DFT results

ScMn2Al5 (I4/mmm, tetragonal), ε_biax = +1.6% in the (001) plane, all other strains zero | r2SCAN | net magnetic moment: 0.0 μB per atom
MnNiGa4 (P4/mmm, tetragonal) | r2SCAN | net magnetic moment: 0.5 μB per atom